Calculated properties

formula  symmetry  case  method  remark  result
gas-phase reaction GeMe3(OEt) → GeHMe3 + MeCHO  -  -  CCSD(T)//PBE0-D3(BJ)  not checked against measurements  one-step enthalpy of the transition state relative to the reactants at 298 K 262.0 kJ/mol
zinc-blende InAs  F-43m  Bi on In's site  DD-RSH-CAM  spin-orbit coupling matters here, and is left out; a charge may not be stable; a lower state may be missing; this method missed its lab check  (2+/+) charge transition level above the VBM 0.21 eV; (2+/+) charge transition level below the CBM 0.32 eV